{"compound": "6-layer WSe2 with stacking order AbA-CaC-AbA-BcB-CaC-AbA", "system": "sites lettered from the bottom, anions in capitals", "method": "r2SCAN+rVV10", "remark": "not checked against measurements", "share of the valence band maximum on layer 6 from the bottom [%]": 16, "conduction band minimum relative to the vacuum above (at 0.56 of the way from Γ to K) [eV]": -3.963, "share of the conduction band minimum on layer 1 from the bottom [%]": 13, "share of the conduction band minimum on layer 2 from the bottom [%]": 38, "share of the conduction band minimum on layer 3 from the bottom [%]": 31, "share of the conduction band minimum on layer 4 from the bottom [%]": 14}